Computed values

BaLaNi2Bi2 (space group P-3m1) was studied in r2SCAN, where its DOS within ~0.2 eV of E_F equals 0.708 states/eV per atom.
Within r2SCAN+SOC, HfPd2Cu (space group I4/mmm) is found to have a DOS within ~0.2 eV of E_F of 0.361 states/eV per atom and an average v_F of 5.572 10⁵ m/s.
Within rev-vdW-DF2, In4 Rh3 (space group R-3m, no. 166) is found to have a DOS within ~0.2 eV of E_F of 0.509 states/eV per atom.
Within MS1, Cd1 Se1 Sn1 Te1 (space group P4mm, no. 99) is found to have a DOS within ~0.2 eV of E_F of 0.188 states/eV per atom and an average v_F of 6.467 10⁵ m/s.